Simulation summary

- Ni (Fm-3m), S trapped at a vacancy, ferromagnetic, vacancies in equilibrium, under 1 bar of S2, if no compound forms: PBEsol on rescaled RPBE geometries (remark: not checked against measurements; beyond the dilute limit, so only a formal value) log₁₀ solubility of S (S/host atomic ratio) at 100 °C 6.1, log₁₀ solubility of S (S/host atomic ratio) at 400 °C 2.1, log₁₀ solubility of S (S/host atomic ratio) at 800 °C 0.3
- W (Pm-3n), interstitial S, under 1 bar of S2, if no compound forms: PBEsol on rescaled r²SCAN geometries (remark: not checked against measurements) log₁₀ solubility of S (S/host atomic ratio) at 100 °C -43.4, log₁₀ solubility of S (S/host atomic ratio) at 400 °C -26.5, log₁₀ solubility of S (S/host atomic ratio) at 800 °C -18.6